DFT-PBEsol gives Au$_3$Sn$_2$Sb$_2$ (space group C2/m, No. 12) a volume of 23.8 Å³/atom.